1. LiTlCdTe2 [C2/m]: r2SCAN+rVV10 hole eff. mass (19° from a) 0.67 m0, effective hole mass along a direction tilted 19° from the normal to the a–b plane 0.92 m0, b-axis hole effective mass 1.8 m0
2. Ca3WO6 [R-3]: r²SCAN G 52.7 GPa, modulus of elasticity 138 GPa, ν 0.31, mass per unit volume 4.79 g/cc, incompressibility K 118 GPa, universal anisotropy index (5G_V/GR + KV/KR − 6) 0.25